crystal	space group	method	remark	result
Ag9Cu	Pmmm, #47	EAM (force field)	doubtful: it relaxed to a cell whose proportions differ from the given one's by over 8%	modulus of rigidity (Hill average) 32.08 GPa; Young's modulus E in the Hill approximation 87.62 GPa; polycrystalline Poisson's ratio ν (Hill average) 0.366; longitudinal sound speed in the polycrystalline material 3.837 km s⁻¹; transverse acoustic velocity vT in polycrystalline form 1.765 km s⁻¹; θD from elastic constants 231.7 K
La2Pt8NiPd	P6/mmm, #191	MACE-MPA-0 (machine-learned potential)	-	modulus of rigidity (Hill average) 65.89 GPa; Young's modulus E in the Hill approximation 175.3 GPa; frequency of the highest optical mode at Γ in the computed cell 278.5 cm⁻¹; energy relative to the ordered P-6m2 structure -17.61 meV/atom; polycrystalline Poisson's ratio ν (Hill average) 0.331; longitudinal sound speed in the polycrystalline material 4.183 km s⁻¹